First-principles data

## SiF4 adsorbed on fluorinated monoclinic HfO2(001), with 7.6 bridging F per nm², coverage 0.95 per nm², intact
ωB97M-V//r2SCAN+rVV10 results
remark: not checked against measurements; one of several forms of this termination; the surface is metastable, as it has a lower form; at best metastable, as a reacted form is lower in r2SCAN+rVV10
adsorption energy E_ads (negative = exothermic): -1.26 eV

## SOCl2 on the bare p(2×2)-reconstructed Si(100) surface with buckled dimers, molecularly adsorbed at 0.85 per nm²
ωB97M-V//r2SCAN+rVV10 results
remark: the same calculation in r2SCAN+rVV10 missed its lab check; at best metastable, as a reacted form is lower in r2SCAN+rVV10; a bond of the surface opens
adsorption energy E_ads (negative = exothermic): -2.75 eV

## monatomic chlorine adsorbed on the (111) facet of Al3Sc terminated by both Al and Sc after uptake of 12.1 nitrogen adatoms per square nanometer, cell cross-section 1.16 nm^2
optB88-vdW//rev-vdW-DF2 results
remark: the same calculation in rev-vdW-DF2 missed its lab check on clean surfaces; the surface itself rearranges; the layer rearranges into a lower form than its reference; the layer has a lower arrangement that the search missed; may include a further rebuilding of the surface
E_ads (negative if bound): -4.75 eV
change in adsorption energy relative to the clean surface (positive = weaker binding): -0.73 eV

## EtCOOH adsorbed on α-quartz SiO2(0001) with 9.7 geminal silanols per nm², molecularly adsorbed at 0.70 per nm²
r2SCAN+rVV10 results
remark: this method missed its lab check
adsorption energy E_ads (negative = exothermic): -0.76 eV

## AlHMe2 adsorbed on bare Ge(100), with buckled dimers (p(2×2)), coverage 0.78 per nm², intact
rev-vdW-DF2//r2SCAN+rVV10 results
remark: the same calculation in r2SCAN+rVV10 missed its lab check; counts from the monomer, though the vapour can be largely dimers; at best metastable, as a reacted form is lower in r2SCAN+rVV10
adsorption energy E_ads (negative = exothermic): -0.77 eV

## adsorption of NH2 on bare hexagonal La2O3(0001), molecularly adsorbed at 0.83 per nm²
rev-vdW-DF2//r2SCAN+rVV10 results
remark: not checked against measurements
adsorption energy E_ads (negative = exothermic): -0.73 eV

## CH3CH2CH3 adsorbed on N/Ti-terminated TiN(100)
optB88-vdW//rev-vdW-DF2 results
remark: the same calculation in rev-vdW-DF2 missed its lab check
E_ads (negative if bound): -0.45 eV
formation energy relative to CH4(g) and H2(g): 0.88 eV

## TeEt2 adsorbed on hydroxylated α-Al2O3(0001), with 15.3 bridging OH per nm², molecularly adsorbed at 0.73 per nm²
HSE06-D3//r2SCAN+rVV10 results
remark: not checked against measurements
adsorption energy E_ads (negative = exothermic): -0.83 eV

## HN(CH3)2* on Ni/Si-terminated NiSi(111)
RPBE//rev-vdW-DF2 results
remark: the same calculation in rev-vdW-DF2 missed its lab check
E_ads (negative if bound): -0.73 eV
formation energy w.r.t. CH4(g) + NH3(g) + H2(g): 1.47 eV

## pyridine adsorbed on Ru(0001), with a full layer of H in fcc hollows, molecularly adsorbed at 0.99 per nm²
rev-vdW-DF2 results
remark: not checked against measurements
adsorption energy E_ads (negative = exothermic): -0.44 eV

## NH3 adsorbed on the hydroxylated (0001) surface of wurtzite ZnO with 5.6 bridging OH per nm², molecularly adsorbed at 0.92 per nm²
RPBE-D3//r2SCAN+rVV10 results
remark: not checked against measurements; the slab has an unscreened polarization field; a bond of the surface opens
adsorption energy E_ads (negative = exothermic): -1.34 eV

## SiMe3Cl adsorbed on bare rutile TiO2(110), molecularly adsorbed at 0.87 per nm²
HSE06-D3//r2SCAN+rVV10 results
remark: not checked against measurements; depends on the slab's thickness; at best metastable, as a reacted form is lower in r2SCAN+rVV10
adsorption energy E_ads (negative = exothermic): -1.10 eV